Calculated properties

silver indium molybdate (I$\bar{4}$, no. 82), at 5 GPa
functional: PBE
(V − V$_0$)/V$_0$: -4.917 %

MoReSe$_4$ (molybdenum rhenium selenide) (P$\bar{6}$m2, no. 187), at 1.5 GPa
functional: PBE+D3(BJ)
(V − V$_0$)/V$_0$: -2.587 %